Calculated properties

Si₃N₄ on the polar planes of Al₀.₂₅Ga₀.₇₅N, N atom (bonded to 1 H at 1.02 Å and 2 Si at 1.75 to 1.81 Å; 2.7 Å from the defect's centre; 2.2 Å into the amorphous Si3N4 from the interface at the N face (000-1) of Al0.25Ga0.75N) at an N vacancy (charge 0; spin moment 1 μB; 3.7 Å into the amorphous Si3N4 from the interface at the N face (000-1) of Al0.25Ga0.75N) in a stack | HSE06 hybrid DFT (remark: one small model of the interface; the carrier is trapped on other atoms nearby) | IAO partial charge on N in the ground state: -0.96 e
Si₃N₄ on the polar planes of GaN, N atom (bonded to 1 H at 1.01 Å and 3 Ga at 1.95 to 1.96 Å; bonded to the added H; 6.2 Å into the GaN from the interface at the N face (000-1) of GaN) at interstitial H (charge +1; 5.2 Å into the GaN from the interface at the N face (000-1) of GaN) in a stack | HSE06 hybrid DFT (remark: one small model of the interface) | IAO partial charge on N in the ground state: -0.79 e
nitrided SiO₂ layer on (112̄0)-oriented 4H-SiC, N atom (bonded to 1 H at 1.03 Å and 3 Si at 1.84 to 1.90 Å; bonded to the added H; 0.8 Å into the 4H-SiC from the interface) at interstitial H (charge +1; 0.1 Å into the amorphous SiO2 from the interface) in a stack | HSE06 hybrid DFT (remark: one small model of the interface) | IAO partial charge on N in the ground state: -0.89 e
pseudomorphic Al₀.₂₅Ga₀.₇₅N/GaN(0001), N atom (bonded to 4 Ga at 1.93 to 1.97 Å; 4.2 Å from the defect's centre; 1.6 Å into the GaN from the interface at the Ga face (0001) of GaN) at an N vacancy with added H (charge 0; 0.9 Å into the GaN from the interface at the Ga face (0001) of GaN) in a stack | HSE06 hybrid DFT (remark: one small model of the interface; the alloy is an ordered stand-in) | IAO partial charge on N in the ground state: -0.85 e
Si₃N₄ on (111)-oriented Si, N atom (bonded to 3 Si at 1.72 to 1.84 Å; 5.0 Å from the defect's centre; 2.9 Å into the amorphous Si3N4 from the other interface) at an N vacancy (charge +1; 4.2 Å into the amorphous Si3N4 from the interface) in a stack | HSE06 hybrid DFT (remark: one small model of the interface; atoms move off their sites) | IAO partial charge on N in the ground state: -1.07 e